When an added Ni atom in a-Ga$_2$O$_3$ (total charge +2, sample mean over the set of cells) is calculated with PBEsol on r²SCAN geometries (remark: not checked against measurements; a learned potential made the glass), the overall barrier to travel 10 Å from the most stable position is 2.50 eV. We ran HISS + one-dimensional multiphonon theory with HSE06 coupling on the $\mathrm{C_{Ge}}$-$\mathrm{C_{Ge}}$ associate in diamond-cubic germanium (M$_{tot}$ = 0 μ_B at q = -2, M$_{tot}$ = 1 μ_B at q = -3, metastable state at q = -2) (remark: a lower electronic state was found; the pair isn't bound at some charges; such values missed their lab check badly, and real capture can be far faster) and found that its σ$_n$ (direct multiphonon, 300 K, q = -2) is 1.8e-16 cm². When NH2 adsorbed on Sc/Si-terminated ScSi(010) (axes c < a < b) is calculated with rev-vdW-DF2, the nearest surface Sc distance from adsorbate N is 2.26 Å and the d(N–H) in the adsorbate is 1.03 Å. We ran DFT (r2SCAN) on a Zn atom (bonded to 5 O; 2.93 Å from the defect) at interstitial H (charge +1; as a hydroxyl; nearest metals Zn at 2.4 Å, Ga at 2.7 Å, Zn at 2.8 Å, Ga at 2.8 Å and Zn at 2.9 Å) in amorphous InGaZnO4 of low density (5.53 g/cm³) (remark: such values missed their lab check; a learned potential made the glass) and found that its ⁶⁷Zn quadrupole coupling constant (C_Q) is -20.2 MHz and its quadrupole asymmetry parameter η is 0.65. We ran LAK on r²SCAN geometries on an O atom (bonded to 3 In; to 3 In and 1 Zn without the defect; 2.33 Å from the defect) at an O vacancy (charge +2; the missing O was bonded to 4 In; nearest metals In at 1.7 Å, In at 2.5 Å, In at 2.7 Å, In at 2.7 Å and Zn at 3.5 Å) in amorphous In-Zn mixed oxide with a molar In-to-Zn ratio of 1:1 (remark: such values missed their lab check; a learned potential made the glass; the structure isn't a minimum in HSE06) and found that its ¹⁷O NMR quadrupolar coupling parameter C_Q is 5.34 MHz. We ran RPBE//rev-vdW-DF2 on *CHCHCCH → *C$_2$H$_2$ + *CHC on the Al-terminated (100) facet of NiAl (remark: not checked against measurements) and found that its ΔE$_r$ (each adsorbed species calculated separately) is 0.27 eV. We ran r²SCAN molecular dynamics on the recoil ejection of Mo from the surface of clean Mo(211) (θ = 0° kick along the outward normal to Mo, 9.333 eV, anchored by 12 Mo-Mo bonds, 1.05 Å below the highest atom, 0.97 nm² cell, 0 K, single trajectory) and found that its upward displacement of the Mo atom at 13.67 fs is 0.58 Å, its upward displacement of the Mo atom at 25.2 fs is 1.02 Å, its upward displacement of the Mo atom at 40.13 fs is 1.56 Å, its upward displacement of the Mo atom at 53.23 fs is 2.01 Å, its upward displacement of the Mo atom at 70.12 fs is 2.54 Å and its upward displacement of the Mo atom at 89.11 fs is 3.08 Å. We ran transition-state theory with Eckart tunneling on CCSD(T)//ωB97X-D3(BJ) on the gas-phase protolysis Al(CH3)3 + HBr → Al(CH3)2Br + CH4 (remark: the same calculation in ωB97M-V missed its lab check on rates; overstated, as the saddle lies below the reactants; its basis overbinds saddles with such heavy atoms, so the barrier is probably too low) and found that its common logarithm of the high-pressure limiting rate coefficient in cm³ molecule⁻¹ s⁻¹ at 100 °C is -13.6, its common logarithm of the high-pressure limiting rate coefficient in cm³ molecule⁻¹ s⁻¹ at 200 °C is -13.4, its common logarithm of the high-pressure limiting rate coefficient in cm³ molecule⁻¹ s⁻¹ at 300 °C is -13.3 and its common logarithm of the high-pressure limiting rate coefficient in cm³ molecule⁻¹ s⁻¹ at 400 °C is -13.1. When SiH$_2$Cl adsorbed at 4.8 CH$_3$ nm⁻² precoverage on the Si-terminated tetragonal WSi$_2$(112) surface (slab area 1.24 × 10⁻¹⁴ cm² per cell) is calculated with rev-vdW-DF2 (remark: the surface itself rearranges; the layer rearranges into a higher form than its reference, and a lower one may exist), the Bader net charge Q$_{ads}$ is -0.31 e, the adsorbate-induced work function change is 0.38 eV and the largest harmonic frequency of the adsorbed species is 2063 cm⁻¹. We ran PBEsol on r²SCAN geometries on Co_i in Si-rich a-SiN:H with 13 at.% H (charge state q = +2, electron chemical potential at midgap, average over the cells' most stable sites) (remark: not checked against measurements; the glass is a bond-switching model; charge or spin leaves the guest in some cells; the glass settled further in some cells; this method may prefer other sites) and found that its solution energy relative to bulk Co is 3.05 eV and its dissolution energy with respect to a free Co atom is -2.77 eV. When the $\mathrm{Ga_{Hf}}$-$\mathrm{Ti_{Hf}}$ associate in HZO (HfZrO$_4$) (No. 7) (polar orthorhombic phase, Hf and Zr in alternate (001) planes, charge 0, spin 1/2, about C1 symmetry, nucleus: Ti with 7 O at 1.85 to 2.38 Å, part of the defect, 1.85 Å from the atom with the most spin) is calculated with DD-PBE0 on HSE06 geometries (remark: transition-metal guests' couplings missed their lab check; a lower, rearranged state exists; much of the isotropic part may be the PAW potential's error; the orbital term is left out, and may be large), the ⁴⁷Ti Fermi contact term a$_{iso}$ is 3.76 MHz. We ran PBEsol on r²SCAN+rVV10 geometries on (001)-oriented polar orthorhombic HfO$_2$ (space group Pca2_1) between short-circuited (110)-oriented molybdenum electrodes (8 cation planes thick, bcc Mo strained to fit the film, abrupt single-domain model, polarization counted from cubic fluorite, with 1/2 O added for each outermost cation at its top interface, polarized toward the top interface) (remark: not checked against measurements) and found that its out-of-plane electric field in the film (negative when opposite to the polarization) is -0.8 MV/cm. When the (11 $\bar{1}$ 1) surface plane of platinum (Pt) (No. 225) (vicinal to (100), no surface reconstruction) is calculated with DFT-PBEsol (remark: not checked against measurements), the surface energy σ is 2.24 J/m2. When the band of the O-H stretch of hydrogen-bonded OH bonded to Si (the lower in wavenumber of 2 such; one mode per cell) at the reacting site after the step O-SiMe3* + SiH(NMe2)3 → O-SiH(NMe2)2* + SiMe3(NMe2) (earlier: SiMe3(NMe2) binds at O-H and loses NMe2 as HNMe2) on α-cristobalite SiO2(101) with 4.9 single silanols per nm² (1.6 nm² cell) is calculated with rev-vdW-DF2 (remark: such values missed their lab check in r2SCAN+rVV10; the product may have lower forms), the harmonic vibrational wavenumber ν̃ is 2593 cm⁻¹. When gaseous SiH3(Me-amd) (name: (N,N'-dimethylacetamidinato)silane) is calculated with binary-encounter-Bethe (BEB) theory on G0W0 levels//ωB97X-D3(BJ) (remark: not checked against measurements), the Maxwellian electron-impact ionization rate coefficient at T$_e$ = 2 eV is 5.8e-16 m³/s, the Maxwellian electron-impact ionization rate coefficient at T$_e$ = 3 eV is 4.3e-15 m³/s, the Maxwellian electron-impact ionization rate coefficient at T$_e$ = 5 eV is 2.7e-14 m³/s and the Maxwellian electron-impact ionization rate coefficient at T$_e$ = 10 eV is 1.4e-13 m³/s. When the point defect $\mathrm{K_{Al}}$ in wurtzite aluminum nitride (No. 186) (q = -2) is calculated with PBEsol (partly with r²SCAN force constants) + T-matrix (remark: not checked against measurements; the defect's scattering is probably a little low; a charged defect's resonance can depend on the cell's size), the lowest resonance frequency of phonon scattering from scattering phase shifts, sharp and broad resonances alike is 3.7 THz. When an O atom (neighbours Zn at 1.98 Å (which has 3 O), Zn at 2.09 Å (5 O), In at 2.20 Å (6 O), In at 2.23 Å (5 O); 2.45 Å from the defect) at an O vacancy (charge 0; the missing O was bonded to 3 In and 1 Zn; nearest metals In at 1.7 Å, Zn at 1.8 Å, In at 2.2 Å, In at 3.0 Å and In at 3.3 Å) in amorphous In-Zn mixed oxide with a molar In-to-Zn ratio of 2:1 is calculated with r²SCAN with half a core hole (remark: such values missed their lab check; a learned potential made the glass; it may ionize in a larger cell), the shift in the O K-edge absorption threshold with respect to the same atom without the defect is -0.37 eV and the defect-induced shift of the same atom's O K-edge absorption centroid is -0.62 eV. When the reaction of WOF$_4$ with Si$_2$Cl$_6$ to form WO(SiCl$_3$)F$_3$ and SiCl$_3$F in the gas phase is calculated with transition-state theory with Eckart tunneling on PW6B95-D3(BJ)//ωB97X-D3(BJ) (remark: not checked against measurements), the common logarithm of the high-pressure limiting rate coefficient in cm³ molecule⁻¹ s⁻¹ at 100 °C is -36.6, the common logarithm of the high-pressure limiting rate coefficient in cm³ molecule⁻¹ s⁻¹ at 200 °C is -32.1, the common logarithm of the high-pressure limiting rate coefficient in cm³ molecule⁻¹ s⁻¹ at 300 °C is -29.2 and the common logarithm of the high-pressure limiting rate coefficient in cm³ molecule⁻¹ s⁻¹ at 400 °C is -27.1. When Zn on Si's site near the interface of pseudomorphic Si0.75Ge0.25 on Si(001) (in Si$_{0.75}$Ge$_{0.25}$, 2.0 Å from interface 1, bonded to 4 Si atoms) is calculated with TASK (remark: one site in one model; the same calculation in HSE06 missed its lab check), the (-1/-2) charge transition level above the VBM of Si$_{0.75}$Ge$_{0.25}$ is 0.27 eV. When the point defect $\mathrm{Co_{Pt}}$ in platinum dialuminide (PtAl$_2$) (No. 225) is calculated with optB86b-vdW on r²SCAN geometries (remark: not checked against measurements), the solution energy of Co relative to bulk Co and bulk Pt is 1.81 eV. When the aqueous equilibrium [La(C2H6O7P2)(H2O)6]⁺ ⇌ [La(C2H5O7P2)(H2O)5] + H2O + H⁺ (ligand, in any protonation state: 1-hydroxyethane-1,1-diphosphonate) is calculated with LC-ωPBE-D3(BJ)/SMD//B3LYP-D4 with no outer waters and a literature proton hydration energy (remark: the same calculation in ωB97M-V/SMD missed its lab check; the method's mean absolute error on like measurements is 4.1 log units), the acid dissociation exponent at 25 °C is 7.0. We ran HSE06 ΔSCF on r²SCAN+rVV10 geometries on a surface Al atom (bonded to 3 O, and to Si of the adsorbate; 0.5 Å above the adsorbate-free surface's top heavy atom) beside intact adsorbed SiH2 on bare α-Al2O3(0001) (coverage 0.73 per nm²) (remark: its lab check passed, but had no case like this; at best metastable, as a reacted form is lower) and found that its Al 2p3/2 core-level shift with respect to the substrate line is -0.34 eV. When phosphorus-substituted GaN in the wurtzite structure at an anion-site concentration of 2.08% (stress-free conditions, Ga$_{48}$PN$_{47}$ computational cell, concerted polarization reversal of the whole cell via the layered hexagonal geometry) is calculated with HSE06 on r²SCAN+rVV10 geometries, the calculated energy gap (at the transition state) is 2.60 eV. When the point defect $\mathrm{Sr_{Hf}}$ in o-hafnia (No. 29) (charge -1, spin 1/2, about C1 symmetry, nucleus: Hf with 7 O at 2.02 to 2.27 Å, 4.0 Å from the atom with the most spin) is calculated with hybrid DFT (HSE06) (remark: this charge is never the stable one; the electron may be partly the host's own; the isotropic part lacks core polarization), the smallest-magnitude principal value of the ¹⁷⁷Hf hyperfine tensor is 12.1 MHz, the ¹⁷⁷Hf A-tensor eigenvalue of intermediate magnitude is 12.3 MHz and the principal component of A(¹⁷⁷Hf) with the largest absolute value is 26.5 MHz.